Computed values

| Formula | Symmetry | Functional | Result |
|---|---|---|---|
| TaNi2 | Immm | r2SCAN-L | near-Fermi-level density of states (DOS, window half-width ≈ 0.2 eV) 0.430 states/eV per atom; ⟨v_F⟩ 4.183 10⁵ m/s |
| Hf2V3Cr | R-3m | r2SCAN meta-GGA | average volume per atom 15.8 Å³/atom |